compound & space group & case & theory & r2SCAN+U energy of the highest occupied 4f state [eV] \\
\hline
tetragonal YbAg$_{4}$ & I4/m & U: 5, valence: 2 & r2SCAN+U, with Yb²⁺ and U = 5 eV & -1.1 \\